Calculations on Li3TaO4 (space group C2/m) (-1% biaxial strain in the (001) plane) with GGA-PBEsol yield a lattice constant a of 9.702 Å, a lattice constant b of 3.004 Å, a lattice constant c of 5.127 Å, a density of 6.034 g/cm³, a mean distance to the nearest neighbour of 1.990 Å and a shortest distance from Ta to its first shell of neighbours of 1.945 Å. With HISS, we obtain for GaSc₂Al₂N₅ (space group C2, no. 5) a calculated band gap of 4.61 eV. With LDA, we obtain for BaSbAs (space group Amm2) (at 1.5 GPa) a volume of 29.4 Å³/atom. Calculations on Rh₃Si (space group P4/mmm, no. 123) with LDA (VWN) yield a density of states within about 0.2 eV of the Fermi level of 1.535 states/eV per atom, a mean Fermi velocity of 2.460 10⁵ m/s and a largest spin moment on one atom of 0.000 μB. With LDA, we obtain for BaSr₃Pd (space group I4mm, no. 107) (remark: doubtful: it includes the strain energy of another functional's geometry) a formation energy of -0.24 eV/atom. With HSE06, we obtain for alpha-cristobalite GeO₂ (space group P4₁2₁2, no. 92) a lattice constant a of 5.091 Å, a lattice constant c of 7.227 Å and a density of 3.710 g/cm³. In the lab, it shows a = 4.99, c = 7.06 Å (α-cristobalite type). In the lab, GeO2 (rutile, P42/mnm) shows a density of 6.2777 g/cm³ (298 K, X-ray density). Calculations on AlRhF₆ (space group R-3, no. 148) with AM05 yield a volume of 11.2 Å³/atom. Calculations on NiCo2Cd3 (space group P4/mmm) with PET-OMat-S (machine-learned potential) (remark: without LO-TO splitting) yield a highest zone-center phonon of 202 cm-1. Calculations on VNiC (space group P-62m, no. 189) (lattice parameters set to TiNiC values) with r²SCAN yield a density of states within about 0.2 eV of the Fermi level of 0.577 states/eV per atom, a spin polarisation near the Fermi level of 40.64 % and a largest spin moment on one atom of 0.572 μB. Calculations on RuWCN (space group Pmn2₁, no. 31) with GGA-PBEsol (remark: without LO-TO splitting) yield a highest zone-center phonon of 710 cm-1. With PET-MAD-S 1.6 (machine-learned potential), we obtain for Hf₂NbN₃ (space group Immm, no. 71) a formation energy of -1.68 eV/atom. Calculations on Li₂AuI (space group Fm-3m, no. 225) with GGA-PBEsol yield a formation energy of -0.59 eV/atom. Calculations on TiCrRu₅Ir (space group Amm2, no. 38) with r2SCAN+SOC yield a volume of 13.6 Å³/atom. With HISS, we obtain for SrPtMg2Si (space group I4mm) a density of states within about 0.2 eV of the Fermi level of 0.278 states/eV per atom. Calculations on InAl₄P₃As₂ (space group I-4m2, no. 119) with HSE06 yield a volume of 22.4 Å³/atom. Calculations on Mg2PbI6 (space group C2/m) with optPBE-vdW yield a formation energy of -1.26 eV/atom. With r²SCAN, we obtain for Mg₃Cd₂HgSe₆ (space group P3m1, no. 156) a lowest optical phonon at the zone centre (negative if imaginary) of 20.48 cm⁻¹, a mean lattice thermal conductivity at 300 K of 2.888 W/(m K), a lattice thermal conductivity across the c axis at 300 K of 3.740 W/(m K) and a mean lattice thermal conductivity at 300 K with a single isotope of each element of 3.006 W/(m K). Calculations on anti-CdI2-type Ti₂O (space group P-3m1, no. 164) (+1% [1-100] uniaxial strain) with LDA yield a calculated band gap of 0.00 eV. Calculations on YCuNiP2 (space group I-4m2) (on the lattice of CaCuNiP2) with r²SCAN yield a density of states within about 0.2 eV of the Fermi level of 0.420 states/eV per atom, a Drude plasma energy (mean over directions) of 3.776 eV, a Drude plasma energy (in the basal plane) of 3.506 eV, a Drude plasma energy (along c) of 4.266 eV, a resistivity times mean free path, ρλ (mean over directions) of 15.15 10⁻¹⁶ Ω m² and a resistivity times mean free path, ρλ (in the basal plane) of 20.49 10⁻¹⁶ Ω m². With LDA, we obtain for MgLaPd₂Si (space group I-4m2, no. 119) a formation energy of -0.73 eV/atom. With HSE03, we obtain for HfNbO₄ (space group I-4m2, no. 119) (under 4 GPa pressure) a calculated band gap of 0.00 eV. Calculations on Ba3As5PN8O6 (space group P1) with GGA-PBEsol (remark: doubtful: the cell isn't fully relaxed) yield a mean electronic relative permittivity of 4.298 and a long-wavelength refractive index (mean over directions) of 2.073. Calculations on CeTaSbO (space group P4/nmm, no. 129) with GGA-PBEsol yield a transverse speed of sound in a polycrystal of 2.401 km/s and an elastic Debye temperature of 296.1 K. Calculations on AuSi (space group Immm, no. 71) with HSE06 yield a formation energy of 0.11 eV/atom. With TASK, we obtain for Na₂HgSe₂ (space group I4/mmm, no. 139) (+1.6% isotropic strain within the (001) plane) a calculated band gap of 2.49 eV. Calculations on Cs2PbCl2At2 (space group I4/mmm) (at 3 GPa) with HSE12s yield a lowest optical phonon at the zone centre (negative if imaginary) of 22.64 cm⁻¹. Calculations on FeB-type HfSi (space group Pnma) with GGA-PBEsol yield a bulk modulus of 162 GPa. Calculations on As₂OSeS (space group P1, no. 1) (-0.8% isotropic strain within the (010) plane) with rVV10 yield a lowest optical phonon at the zone centre (negative if imaginary) of 45.17 cm⁻¹. Calculations on InAl₂Ga₃N₆ (space group P1, no. 1) with HSE12s (remark: doubtful: it includes the strain energy of another functional's geometry) yield an energy of mixing from InGa5N6 and InAl5N6 in the P31m structure of -2.159 meV/atom. With GGA-PBEsol, we obtain for CaFe₂Si₂ (space group I4/mmm, no. 139) (+2% uniaxial deformation along [100], cell otherwise fixed) a magnetic moment of 0.25 μB/atom. Calculations on Mg2CdZnSe3S (space group Cm) with HSE06 (remark: doubtful: it includes the strain energy of another functional's geometry) yield an energy of mixing from Mg2CdZnSe4 and Mg2CdZnS4 in the I-42m structure of 3.655 meV/atom. Calculations on LiAlTe₂O₈ (space group C2/m, no. 12) (lattice parameters set to LiAlSe₂O₈ values) with HSE06 yield a calculated band gap of 3.15 eV.